{"formula": "CsV3O6(TeO3)2", "sg": "P6_3, #173", "xc": "r²SCAN", "nearest neighbours (V–O) [Å]": 1.65, "nearest neighbours (Te–O) [Å]": 1.88, "nearest neighbours (Cs–O) [Å]": 3.09}